Simulation summary

With rev-vdW-DF2, we obtain for HCOO on the Ru(0001) surface at a cod precoverage of 1.3 molecules nm⁻² (1.59 nm² cell, cod: 1,5-cyclooctadiene) a Bader charge on the adsorbate (net) of -0.65 e, an adsorption-induced work function change of -0.10 eV and a highest harmonic wavenumber of the adsorbate of 2917 cm⁻¹.

With G0W0@ωB97X-D3(BJ)//ωB97X-D3(BJ), we obtain for gaseous SnF4(SMe2) (name: (dimethyl sulfide)tetrafluorotin) an ionisation energy of occupied level 1, counted from the highest, degenerate levels grouped of 11.3 eV.